Relaxed structures from a DFT study of the reaction N-H* + WF6 → N-WF5* + HF (first ligand exchange) on β-Si3N4(10-10) with 4.5 NH2 and 4.5 NH per nm²

They can include metastable forms, forms that only their symmetry keeps from distorting, and reference structures, such as a clean host or a free molecule. Many lattices were held, and may come from another functional. Learned potentials proposed many of the starting structures, and made any amorphous part.

A slab (5 F, 29 H, 54 N, 36 Si and 1 W atoms), relaxed in r2SCAN+rVV10 with the first 48 atoms held:
125
Lattice="11.5584 0 0 -1.5723 11.451 0 0 0 25" pbc="T T F"
H 10.957 0.417 6
H 8.768 2.325 6
H 6.58 4.234 6
H 4.391 6.142 6
H 2.203 8.051 6
H 0.014 9.96 6
H 4.838 0.961 7.159
H 2.649 2.869 7.159
H 0.461 4.778 7.159
H 9.831 6.686 7.159
H 7.642 8.595 7.159
H 5.454 10.504 7.159
Si 10.872 0.317 7.477
Si 8.683 2.225 7.477
Si 6.495 4.134 7.477
Si 4.306 6.042 7.477
Si 2.118 7.951 7.477
Si -0.071 9.859 7.477
N 5.232 0.477 7.955
N 9.247 0.663 7.975
N 3.044 2.386 7.955
N 7.058 2.571 7.975
N 0.855 4.294 7.955
N 4.87 4.48 7.975
N 10.225 6.203 7.955
N 2.681 6.388 7.975
N 8.037 8.111 7.955
N 0.493 8.297 7.975
N 5.848 10.02 7.955
N 9.863 10.205 7.975
N 0.355 1.511 8.179
N 9.725 3.42 8.179
N 7.536 5.328 8.179
N 5.348 7.237 8.179
N 3.159 9.145 8.179
N 0.971 11.054 8.179
Si 1.998 1.187 8.629
Si -0.191 3.095 8.629
Si 9.18 5.003 8.629
Si 6.991 6.912 8.629
Si 4.803 8.82 8.629
Si 2.614 10.729 8.629
Si 6.138 1.516 8.997
Si 3.95 3.425 8.997
Si 1.761 5.333 8.997
Si -0.427 7.242 8.997
Si 8.943 9.15 8.997
Si 6.754 11.059 8.997
N 5.061 2.502 9.942
N 2.872 4.415 9.944
N 0.695 6.32 9.944
N 10.051 8.229 9.939
N 7.869 10.146 9.949
N 7.258 0.604 9.952
N 2.121 1.276 10.363
N -0.069 3.191 10.355
N 9.292 5.094 10.353
N 7.114 7.004 10.351
N 4.918 8.913 10.358
N 2.732 10.819 10.36
Si 3.261 0.377 11.313
Si 1.075 2.304 11.301
Si 10.436 4.205 11.307
Si 8.236 6.092 11.311
Si 6.047 7.99 11.303
Si 3.859 9.908 11.316
Si 7.384 0.745 11.68
Si 5.199 2.646 11.665
Si 3.017 4.581 11.667
Si 0.845 6.467 11.674
Si 10.191 8.35 11.659
Si 7.988 10.274 11.672
N 6.837 2.327 12.146
N 4.649 4.221 12.111
N 0.285 8.059 12.073
N 9.642 9.949 12.124
N 9.029 0.411 12.171
N 2.492 6.16 12.167
N 4.164 1.437 12.306
N 1.984 3.362 12.278
N -0.206 5.266 12.271
N 9.142 7.166 12.283
N 6.948 9.073 12.288
N 4.769 10.986 12.297
N 0.175 1.264 12.384
N 9.536 3.17 12.378
N 7.34 5.07 12.392
N 5.161 6.95 12.352
N 2.954 8.899 12.399
N 0.787 10.797 12.408
Si -0.852 11.131 12.735
Si 10.088 1.605 12.83
Si 5.696 5.385 12.825
Si 1.318 9.198 12.846
Si 7.901 3.496 12.863
Si 3.557 7.347 12.9
H 4.484 1.016 13.169
H 2.093 3.1 13.247
H 7.082 8.781 13.248
H 4.98 10.629 13.22
H -0.233 5.165 13.277
H 9.199 6.993 13.279
N 5.517 5.078 14.511
N 1.039 8.926 14.527
N -1.088 10.96 14.546
N 10.105 1.396 14.571
N 7.867 3.228 14.568
N 3.632 7.459 14.596
H 11.236 0.167 14.797
H 4.651 4.675 14.839
H 10.183 9.996 14.771
F 0.453 6.35 14.889
F 10.066 8.241 14.94
H 9.164 1.423 14.958
H 10.606 2.157 15.027
H 6.958 3.461 14.958
H 8.556 3.768 15.084
H 2.967 8.064 15.053
H -0.272 11.156 15.121
H 5.913 5.706 15.198
H 3.839 6.668 15.182
W 0.233 7.99 15.821
F 1.711 7.651 16.901
F -0.245 9.46 16.895
F -0.851 6.874 16.963

A slab (5 F, 29 H, 54 N, 36 Si and 1 W atoms), relaxed in r2SCAN+rVV10 with the first 48 atoms held:
125
Lattice="11.5584 0 0 -1.5723 11.451 0 0 0 25" pbc="T T F"
H 10.957 0.417 6
H 8.768 2.325 6
H 6.58 4.234 6
H 4.391 6.142 6
H 2.203 8.051 6
H 0.014 9.96 6
H 4.838 0.961 7.159
H 2.649 2.869 7.159
H 0.461 4.778 7.159
H 9.831 6.686 7.159
H 7.642 8.595 7.159
H 5.454 10.504 7.159
Si 10.872 0.317 7.477
Si 8.683 2.225 7.477
Si 6.495 4.134 7.477
Si 4.306 6.042 7.477
Si 2.118 7.951 7.477
Si -0.071 9.859 7.477
N 5.232 0.477 7.955
N 9.247 0.663 7.975
N 3.044 2.386 7.955
N 7.058 2.571 7.975
N 0.855 4.294 7.955
N 4.87 4.48 7.975
N 10.225 6.203 7.955
N 2.681 6.388 7.975
N 8.037 8.111 7.955
N 0.493 8.297 7.975
N 5.848 10.02 7.955
N 9.863 10.205 7.975
N 0.355 1.511 8.179
N 9.725 3.42 8.179
N 7.536 5.328 8.179
N 5.348 7.237 8.179
N 3.159 9.145 8.179
N 0.971 11.054 8.179
Si 1.998 1.187 8.629
Si -0.191 3.095 8.629
Si 9.18 5.003 8.629
Si 6.991 6.912 8.629
Si 4.803 8.82 8.629
Si 2.614 10.729 8.629
Si 6.138 1.516 8.997
Si 3.95 3.425 8.997
Si 1.761 5.333 8.997
Si -0.427 7.242 8.997
Si 8.943 9.15 8.997
Si 6.754 11.059 8.997
N 7.256 0.599 9.95
N 5.061 2.506 9.947
N 2.872 4.411 9.941
N 0.681 6.322 9.938
N 10.058 8.236 9.944
N 7.872 10.146 9.949
N 2.123 1.273 10.358
N -0.064 3.184 10.358
N 9.304 5.092 10.357
N 7.114 6.998 10.358
N 4.927 8.907 10.355
N 2.74 10.815 10.355
Si 3.265 0.371 11.303
Si 1.074 2.289 11.303
Si 10.431 4.187 11.308
Si 8.234 6.082 11.313
Si 6.042 7.985 11.313
Si 3.863 9.896 11.312
Si 7.377 0.738 11.677
Si 5.198 2.657 11.674
Si 3.015 4.561 11.664
Si 0.823 6.464 11.659
Si 10.193 8.351 11.666
Si 7.986 10.27 11.672
N 6.835 2.321 12.138
N 4.648 4.237 12.139
N 2.456 6.135 12.108
N 0.277 8.045 12.127
N 9.636 9.938 12.144
N 9.023 0.404 12.162
N 4.149 1.449 12.297
N 1.967 3.355 12.301
N -0.221 5.259 12.293
N 9.151 7.155 12.294
N 6.958 9.062 12.287
N 4.764 10.98 12.288
N 0.172 1.245 12.376
N 9.54 3.153 12.381
N 7.349 5.052 12.387
N 5.153 6.967 12.392
N 2.97 8.865 12.38
N 0.784 10.782 12.367
Si -0.843 11.118 12.739
Si 10.087 1.583 12.832
Si 7.902 3.477 12.861
Si 5.719 5.392 12.878
Si 3.513 7.282 12.857
Si 1.343 9.204 12.858
H 4.356 1.111 13.229
H 2.278 2.953 13.177
H 0.073 4.867 13.178
H 9.42 6.773 13.192
H 7.111 8.759 13.239
H 4.875 10.711 13.257
N 3.384 6.946 14.527
N -1.026 10.997 14.549
N 10.088 1.349 14.564
N 7.849 3.172 14.555
N 5.679 5.119 14.575
N 1.213 9.105 14.551
H 11.234 0.112 14.787
H 9.145 1.378 14.946
H 6.926 3.336 14.948
H 2.463 6.727 14.887
H -1.14 10.048 14.921
H 4.793 5.409 14.983
H 10.608 2.073 15.057
H 8.519 3.687 15.116
H 6.428 5.561 15.097
H -0.229 11.37 15.085
H 3.811 7.598 15.179
W 1.237 9.156 16.335
F 1.06 11.07 16.349
F -0.667 9.061 16.48
F 3.11 9.279 16.467
F 1.309 7.296 16.596
F 1.229 9.346 18.242

A slab (5 F, 29 H, 54 N, 36 Si and 1 W atoms), relaxed in r2SCAN+rVV10 with the first 48 atoms held:
125
Lattice="11.5584 0 0 -1.5723 11.451 0 0 0 25" pbc="T T F"
H 10.956 0.417 6
H 8.768 2.326 6
H 6.58 4.234 6
H 4.391 6.142 6
H 2.203 8.051 6
H 0.014 9.96 6
H 4.838 0.961 7.159
H 2.649 2.87 7.159
H 0.461 4.778 7.159
H 9.831 6.686 7.159
H 7.642 8.595 7.159
H 5.454 10.504 7.159
Si 10.872 0.317 7.477
Si 8.683 2.225 7.477
Si 6.495 4.134 7.477
Si 4.306 6.042 7.477
Si 2.118 7.951 7.477
Si -0.071 9.859 7.477
N 5.232 0.477 7.956
N 9.247 0.663 7.975
N 3.044 2.386 7.956
N 7.058 2.571 7.975
N 0.855 4.294 7.956
N 4.87 4.48 7.975
N 10.225 6.203 7.956
N 2.681 6.388 7.975
N 8.037 8.111 7.956
N 0.493 8.297 7.975
N 5.848 10.02 7.956
N 9.863 10.205 7.975
N 0.355 1.511 8.179
N 9.725 3.42 8.179
N 7.536 5.328 8.179
N 5.348 7.237 8.179
N 3.159 9.145 8.179
N 0.971 11.054 8.179
Si 1.998 1.186 8.629
Si -0.19 3.095 8.629
Si 9.18 5.004 8.629
Si 6.991 6.912 8.629
Si 4.802 8.82 8.629
Si 2.614 10.729 8.629
Si 6.138 1.516 8.997
Si 3.95 3.425 8.997
Si 1.761 5.333 8.997
Si -0.427 7.242 8.997
Si 8.943 9.15 8.997
Si 6.754 11.059 8.997
N 7.259 0.603 9.95
N 5.063 2.508 9.946
N 2.874 4.411 9.939
N 0.684 6.316 9.934
N 10.054 8.232 9.94
N 7.872 10.149 9.948
N 2.124 1.272 10.363
N -0.061 3.196 10.357
N 9.298 5.097 10.353
N 7.108 7.001 10.357
N 4.919 8.91 10.362
N 2.734 10.812 10.364
Si 3.272 0.382 11.315
Si 1.085 2.309 11.303
Si 10.441 4.208 11.308
Si 8.243 6.096 11.313
Si 6.05 7.997 11.315
Si 3.866 9.907 11.326
Si 7.388 0.754 11.675
Si 5.208 2.673 11.669
Si 3.03 4.58 11.658
Si 0.835 6.474 11.652
Si 10.201 8.362 11.659
Si 7.998 10.285 11.668
N 6.847 2.338 12.132
N 4.666 4.257 12.13
N 2.48 6.161 12.088
N 0.3 8.071 12.074
N 9.654 9.961 12.121
N 9.037 0.421 12.164
N 4.17 1.459 12.295
N 1.994 3.368 12.282
N -0.208 5.279 12.272
N 9.152 7.178 12.282
N 6.963 9.082 12.29
N 4.777 10.995 12.292
N 0.186 1.269 12.386
N 9.548 3.176 12.385
N 7.361 5.073 12.398
N 5.167 6.989 12.41
N 2.984 8.898 12.44
N 0.805 10.806 12.423
Si -0.837 11.139 12.738
Si 10.099 1.609 12.831
Si 7.91 3.496 12.861
Si 5.73 5.409 12.881
Si 3.524 7.296 12.866
Si 1.336 9.203 12.866
H 4.399 1.112 13.218
H 2.162 3.07 13.233
H 7.139 8.764 13.234
H 4.954 10.679 13.236
H -0.225 5.172 13.278
H 9.223 6.987 13.274
N 3.366 6.931 14.528
N 1.045 8.948 14.544
N -1.086 10.97 14.545
N 10.114 1.397 14.571
N 7.852 3.185 14.557
N 5.688 5.132 14.58
H 11.235 0.178 14.79
H 2.471 6.548 14.804
H -1.374 10.007 14.772
H 6.925 3.357 14.939
H 9.17 1.43 14.953
H 10.617 2.155 15.029
H 4.81 5.452 14.984
F 0.468 6.383 14.977
F 10.077 8.265 14.998
H 8.51 3.724 15.113
H 6.448 5.565 15.094
H -0.274 11.17 15.127
H 3.68 7.583 15.235
W 0.253 8.065 15.875
F 1.751 7.733 16.932
F -0.207 9.564 16.91
F -0.807 6.974 17.061

A slab (5 F, 29 H, 54 N, 36 Si and 1 W atoms), relaxed in r2SCAN+rVV10 with the first 48 atoms held:
125
Lattice="11.5584 0 0 -1.5723 11.451 0 0 0 25" pbc="T T F"
H 10.957 0.417 6
H 8.768 2.325 6
H 6.58 4.234 6
H 4.391 6.142 6
H 2.203 8.051 6
H 0.014 9.96 6
H 4.838 0.961 7.159
H 2.649 2.869 7.159
H 0.461 4.778 7.159
H 9.831 6.686 7.159
H 7.642 8.595 7.159
H 5.454 10.504 7.159
Si 10.872 0.317 7.477
Si 8.683 2.225 7.477
Si 6.495 4.134 7.477
Si 4.306 6.042 7.477
Si 2.118 7.951 7.477
Si -0.071 9.859 7.477
N 5.232 0.477 7.955
N 9.247 0.663 7.975
N 3.044 2.386 7.955
N 7.058 2.571 7.975
N 0.855 4.294 7.955
N 4.87 4.48 7.975
N 10.225 6.203 7.955
N 2.681 6.388 7.975
N 8.037 8.111 7.955
N 0.493 8.297 7.975
N 5.848 10.02 7.955
N 9.863 10.205 7.975
N 0.355 1.511 8.179
N 9.725 3.42 8.179
N 7.536 5.328 8.179
N 5.348 7.237 8.179
N 3.159 9.145 8.179
N 0.971 11.054 8.179
Si 1.998 1.187 8.629
Si -0.191 3.095 8.629
Si 9.18 5.003 8.629
Si 6.991 6.912 8.629
Si 4.803 8.82 8.629
Si 2.614 10.729 8.629
Si 6.138 1.516 8.997
Si 3.95 3.425 8.997
Si 1.761 5.333 8.997
Si -0.427 7.242 8.997
Si 8.943 9.15 8.997
Si 6.754 11.059 8.997
N 7.258 0.603 9.949
N 5.062 2.508 9.946
N 2.874 4.41 9.94
N 0.683 6.316 9.934
N 10.054 8.231 9.94
N 7.872 10.149 9.948
N 2.124 1.271 10.363
N -0.062 3.194 10.357
N 9.298 5.096 10.353
N 7.109 7 10.357
N 4.92 8.91 10.362
N 2.735 10.811 10.364
Si 3.271 0.38 11.315
Si 1.083 2.306 11.302
Si 10.44 4.205 11.308
Si 8.242 6.093 11.312
Si 6.049 7.995 11.315
Si 3.865 9.905 11.326
Si 7.386 0.751 11.674
Si 5.205 2.67 11.67
Si 3.027 4.577 11.659
Si 0.833 6.472 11.653
Si 10.199 8.359 11.66
Si 7.996 10.282 11.669
N 6.844 2.334 12.132
N 4.663 4.253 12.134
N 2.477 6.158 12.09
N 0.297 8.067 12.076
N 9.651 9.957 12.123
N 9.034 0.417 12.164
N 4.168 1.455 12.297
N 1.99 3.365 12.284
N -0.211 5.276 12.271
N 9.147 7.176 12.284
N 6.96 9.079 12.293
N 4.776 10.992 12.294
N 0.183 1.265 12.383
N 9.547 3.172 12.383
N 7.359 5.068 12.395
N 5.165 6.985 12.405
N 2.982 8.894 12.437
N 0.803 10.801 12.42
Si -0.839 11.135 12.738
Si 10.097 1.605 12.829
Si 7.908 3.491 12.859
Si 5.729 5.406 12.881
Si 3.523 7.293 12.864
Si 1.334 9.2 12.866
H 4.422 1.087 13.205
H 2.178 3.051 13.226
H 7.177 8.73 13.218
H 4.985 10.653 13.224
H -0.201 5.147 13.275
H 9.248 6.961 13.268
N 3.37 6.932 14.528
N 1.045 8.946 14.545
N -1.083 10.969 14.547
N 10.114 1.396 14.569
N 7.85 3.18 14.555
N 5.693 5.137 14.58
H 11.239 0.178 14.793
H 2.477 6.546 14.807
H -1.371 10.007 14.775
H 6.922 3.347 14.937
H 9.17 1.423 14.951
H 10.61 2.161 15.024
H 4.82 5.466 14.988
F 0.475 6.379 14.953
F 10.077 8.267 14.991
H 8.506 3.72 15.113
H 6.461 5.562 15.089
H -0.268 11.17 15.123
H 3.684 7.588 15.232
W 0.251 8.051 15.867
F 1.745 7.71 16.927
F -0.21 9.536 16.921
F -0.815 6.939 17.028
